orthorhombic Ta₂O₅ in Pmm2, +1% equibiaxial strain in (001) by DFT-PBEsol -> energy relative to the unstrained cell 2.745 meV/atom, mean in-plane stress, positive in tension 3.902 GPa
tetragonal WSiO₄ in P4/mmm, at p = 5 GPa by DFT-PBEsol -> volume 8.7 Å³/atom
ZrSeTe, 2D sheet, uniaxially strained in-plane by -1.6%, normal to a shortest lattice vector by PET-OMat-S (machine-learned potential) -> energy relative to the unstrained cell 1.589 meV/atom, uniaxial stress, positive in tension -0.714 N/m
BiSi3 in Im-3m, +2% biaxial strain in the (001) plane, other dimensions held by DFT (r2SCAN) (remark: doubtful) -> mean Fermi velocity 9.274 10⁵ m/s